Computed values

r2SCAN gives Mo₆CaS₈(10-11) surface (space group R-3, rhombohedral) (terminated by a half layer of Ca, with S beneath) a direction-averaged surface stress (tensile positive) of -1.0 N/m.
r2SCAN gives the (211) surface of CuPdOSe (space group P4/nmm) (ending in half a plane of Cu over PdO) a direction-averaged surface stress (tensile positive) of 1.0 N/m.
r2SCAN predicts that Zr₅C₄N(0001) surface (space group R-3m, rhombohedral) (terminated by a half layer of N, with Zr beneath) has a direction-averaged surface stress (tensile positive) of -2.7 N/m.
r2SCAN+U gives NiRbCl₃(10-10) surface (space group P6₃/mmc, hexagonal) (Rb-terminated, with Cl beneath) a direction-averaged surface stress (tensile positive) of 0.1 N/m.